DFT results

| Crystal | Theory | Remark | ΔE_ads from the free atom (negative = exothermic) [eV] |
|---|---|---|---|
| isolated Al adatom on Al(111) with 0.25 ML of Au substituted into the surface layer | RPBE | the same calculation in r2SCAN+rVV10 missed its lab check on metal adatoms; the added element's arrangement is assumed | -2.391 |